First-principles data

Formula; Symmetry; System; Method; Remark; Result
Ga2In2Te5Se; #1; -; GGA-PBEsol; -; hole effective mass (harmonic mean over directions) 0.147 m_0
YSc2Al2N5; C2/m; -1% biaxial strain in the (001) plane; r²SCAN; -; "hole effective mass (harmonic mean over directions) 0.480 m_0; strain energy 3.627 meV per atom; half-trace of the in-plane stress tensor (compression negative) -5.108 GPa"
La2WO6; #31; (001)-plane biaxial strain: -0.75%; r²SCAN; -; "hole effective mass (harmonic mean over directions) 2.639 m_0; strain energy 1.144 meV per atom; half-trace of the in-plane stress tensor (compression negative) -1.609 GPa"
C8H6Br2N2; #29; -; MS-PBEl; -; hole effective mass (harmonic mean over directions) 1.724 m_0
Pb3Cd2S5; I4/mmm; +1.5% biaxial strain in the (100) plane, other dimensions held; LDA; -; hole effective mass (harmonic mean over directions) 0.261 m_0
MgPb3TeS2Se; P1; at 1 GPa; r²SCAN; -; hole effective mass (harmonic mean over directions) 0.273 m_0
C5FeO5; C2/c; at 3 GPa; HSE06+D3; doubtful; hole effective mass (harmonic mean over directions) 5.048 m_0
MgZnO2; #122; (001)-plane biaxial strain: +1.5%; r2SCAN-L; -; hole effective mass (harmonic mean over directions) 1.032 m_0
MgZnSn2As4; Aem2; -; mBJ; -; hole effective mass (harmonic mean over directions) 0.568 m_0
Ca3Mg6BiSb2As3; P31m; -; BEEF-vdW; -; hole effective mass (harmonic mean over directions) 0.240 m_0
C26H12S8; #2; at a pressure of 2 GPa; TASK; doubtful; hole effective mass (harmonic mean over directions) 0.862 m_0
K2CdSiTe4; Fmm2; +2.25% biaxial strain in the (010) plane, other dimensions held; GGA-PBEsol; -; "hole effective mass (harmonic mean over directions) 0.598 m_0; strain energy 4.729 meV per atom; half-trace of the in-plane stress tensor (compression negative) 1.002 GPa"
Hf2TeSe6; #162; -; LAK; doubtful; hole effective mass (harmonic mean over directions) 0.656 m_0
dry ice (CO2); -; at a pressure of 1.5 GPa; HSEsol; doubtful; hole effective mass (harmonic mean over directions) 4.019 m_0
Sr4As2ClBr; #2; -; r²SCAN; -; hole effective mass (harmonic mean over directions) 0.381 m_0
C3ClN; #11; at a pressure of 3 GPa; LDA; -; hole effective mass (harmonic mean over directions) 1.228 m_0
SrGeF; #166; under +6.75% shear between [1-100] and [11-20]; MGGAC; -; hole effective mass (harmonic mean over directions) 0.882 m_0
InGaZnO4; #160; (11-20) biaxial strain, ε∥ = +3%, ε⊥ = 0; r2SCAN+D4; -; hole effective mass (harmonic mean over directions) 1.169 m_0
CTe2; P42/mnm; at 2 GPa; mBJ; doubtful; hole effective mass (harmonic mean over directions) 0.377 m_0
KTlCa2Br6; #146; at the lattice parameters of KTlPb2Br6; AM05; -; hole effective mass (harmonic mean over directions) 3.172 m_0
Ca3Al3Sn2TaO14; #150; -; GGA-PBEsol; -; hole effective mass (harmonic mean over directions) 2.494 m_0
Cs3VO2S2; #44; -; vdW-DF3-opt1; -; hole effective mass (harmonic mean over directions) 4.040 m_0
K2Sn2O5; #12; -; LDA; doubtful; hole effective mass (harmonic mean over directions) 3.958 m_0
NaH2I; #11; -; r2SCAN+D3(BJ); doubtful; hole effective mass (harmonic mean over directions) 1.288 m_0
Mo2S2SeTe; #156; (0001)-plane biaxial strain: -3%; LDA (VWN); -; hole effective mass (harmonic mean over directions) 1.614 m_0
PbIn2O4; Fd-3m; -; r2SCAN+D3(BJ); -; hole effective mass (harmonic mean over directions) 1.373 m_0
TaSb2BiO10; Cm; at 8 GPa; GGA-PBEsol; doubtful; hole effective mass (harmonic mean over directions) 1.832 m_0
MgB2O4; #87; -; LMBJ; doubtful; hole effective mass (harmonic mean over directions) 5.464 m_0
InBiS; #12; -; MS1; -; hole effective mass (harmonic mean over directions) 0.187 m_0
Al4Se4TeS; #25; (100) biaxial strain, ε∥ = +3%, ε⊥ = 0; r²SCAN; -; "hole effective mass (harmonic mean over directions) 1.695 m_0; strain energy 10.51 meV per atom; half-trace of the in-plane stress tensor (compression negative) 1.936 GPa"
wurtz-stannite MgCu2SiS4; -; (001)-plane biaxial strain: +0.5%; GGA-PBEsol; -; "hole effective mass (harmonic mean over directions) 0.748 m_0; strain energy 0.351 meV per atom; half-trace of the in-plane stress tensor (compression negative) 0.713 GPa"
Li2BaSiO4; #121; (100)-plane biaxial strain: +1%; r2SCAN+rVV10; doubtful; hole effective mass (harmonic mean over directions) 1.245 m_0